According to DFT (r2SCAN), Cu₄MoW₃O₁₄ (space group P1, No. 1) has a mean W–neighbor distance (4 nearest neighbors) of 1.844 Å.